DFT results

Task: estimate the r2SCAN+rVV10 result for a single adsorbed manganese atom on (100)-oriented copper strained 1.5% in biaxial tension.
Answer: shortest interatomic distance to Cu at the top of the lowest hopping barrier 2.40 Å, transition-state height above the clean surface's topmost atom, for the lowest-barrier hop 1.94 Å, net atomic charge from Bader analysis at the saddle of the easiest hop 0.51 e and magnitude of the adatom's Hirshfeld spin moment at the transition state of the lowest-barrier hop 5.02 Bohr magnetons